| crystal | symmetry | system | method | remark | result |
|---|---|---|---|---|---|
| Mo1 V1 | Pm3̄m | - | HISS+SOC | - | mean density of states in a window of roughly ±0.2 eV centred on EF 0.584 states/eV per atom; Fermi-surface average of vF 7.508 10⁵ m/s |
| In1 Sn1 Y1 | P3m1 | (112̄0) face, 6.9 Å thick layer | PBEsol | - | mean density of states in a window of roughly ±0.2 eV centred on EF 0.701 states/eV per atom |
| Ge1 Rh1 Sc1 | Pnma | (010) face, 8.2 Å thick layer | HSE06 | - | mean density of states in a window of roughly ±0.2 eV centred on EF 0.444 states/eV per atom |
| In2 Se1 Te1 | R3̄m | (112̄0) face, 6.4 Å thick layer | r2SCAN | - | mean density of states in a window of roughly ±0.2 eV centred on EF 0.388 states/eV per atom |
| Co2 Ni1 Ru1 | P6̄m2 | (112̄0) face, 3.8 Å thick layer | r2SCAN | - | mean density of states in a window of roughly ±0.2 eV centred on EF 1.013 states/eV per atom; spin polarisation near the Fermi level -49.78 %; largest local spin magnetic moment μ_spin 2.220 μ_B |
| Co1 Ni1 Pt1 Si3 | R3m | - | HSE06 | - | mean density of states in a window of roughly ±0.2 eV centred on EF 0.368 states/eV per atom |
| Sc4RhNi2 | R-3m | (0001) surface, 14.4 Å film | TASK | - | mean density of states in a window of roughly ±0.2 eV centred on EF 0.434 states/eV per atom |
| Ba3 Ge2 In2 | Immm | (100) face, 8.9 Å thick layer | WC | - | mean density of states in a window of roughly ±0.2 eV centred on EF 0.854 states/eV per atom |
| Ta4Au | - | (001) film, about 11 Å thick ({110} on the underlying cubic axes), with V for the outermost Ta | r2SCAN | - | mean density of states in a window of roughly ±0.2 eV centred on EF 1.356 states/eV per atom |
| V2Ni3 | Cmcm | (001) surface, 6.1 Å film | PBEsol | - | mean density of states in a window of roughly ±0.2 eV centred on EF 1.336 states/eV per atom; spin polarisation near the Fermi level 3.13 %; largest local spin magnetic moment μ_spin 0.474 μ_B |
| Sc2Cu2Zn3 | C2/m | (100) surface, 4.2 Å film | LDA | - | mean density of states in a window of roughly ±0.2 eV centred on EF 0.806 states/eV per atom |
| In1 Zn1 Zr2 | Pmmm | (110) face, 9.9 Å thick layer | r2SCAN | - | mean density of states in a window of roughly ±0.2 eV centred on EF 0.983 states/eV per atom |
| Ag2 Cu1 Sn1 | Pmmn | (100) face, 6.9 Å thick layer | r2SCAN | doubtful | mean density of states in a window of roughly ±0.2 eV centred on EF 0.307 states/eV per atom |
| C54 TiGe2 | Fddd | (001) surface, 10.9 Å film | WC | - | mean density of states in a window of roughly ±0.2 eV centred on EF 0.737 states/eV per atom |
| In3 Ni2 | P3̄m1 | (112̄0) face, 6.5 Å thick layer | PBEsol | - | mean density of states in a window of roughly ±0.2 eV centred on EF 0.537 states/eV per atom |
| YIr3 | C2/m | (100) surface, 12.9 Å film | optPBE-vdW | - | mean density of states in a window of roughly ±0.2 eV centred on EF 0.968 states/eV per atom |
| Al1 Ca1 Ga1 Ir1 | C2/m | - | r2SCAN | - | mean density of states in a window of roughly ±0.2 eV centred on EF 0.446 states/eV per atom |
| Au1 In2 Ni2 | P4/mbm | (100) face, 10.3 Å thick layer | vdW-DF3-opt2 | - | mean density of states in a window of roughly ±0.2 eV centred on EF 0.576 states/eV per atom |
| americium(III) chloride | P6₃/m | (0001) face, 8.2 Å thick layer | PBEsol | doubtful | mean density of states in a window of roughly ±0.2 eV centred on EF 1.740 states/eV per atom; spin polarisation near the Fermi level 100 % |
| As1 La1 Pt1 | P6̄m2 | (112̄0) face, 4.3 Å thick layer | r2SCAN | - | mean density of states in a window of roughly ±0.2 eV centred on EF 0.465 states/eV per atom |
| Fe2 Ni1 W1 | I4̄m2 | (100) face, 5.4 Å thick layer | SOGGA | - | mean density of states in a window of roughly ±0.2 eV centred on EF 1.207 states/eV per atom; spin polarisation near the Fermi level -30.06 %; largest local spin magnetic moment μ_spin 2.710 μ_B |
| Mo1 Ni2 Zn1 | - | (110)-cut slab, thickness ~7 Å, Cr replacing the outermost Mo atoms | LDA | - | mean density of states in a window of roughly ±0.2 eV centred on EF 0.807 states/eV per atom; spin polarisation near the Fermi level 16.42 %; largest local spin magnetic moment μ_spin 2.655 μ_B |
| nickel(II) telluride | R3m | - | r2SCAN | - | mean density of states in a window of roughly ±0.2 eV centred on EF 0.539 states/eV per atom |
| Co4 Fe1 Ni4 | I4/mmm | (001) face, 5.2 Å thick layer | HISS | - | mean density of states in a window of roughly ±0.2 eV centred on EF 0.166 states/eV per atom; spin polarisation near the Fermi level 65.59 %; largest local spin magnetic moment μ_spin 3.441 μ_B |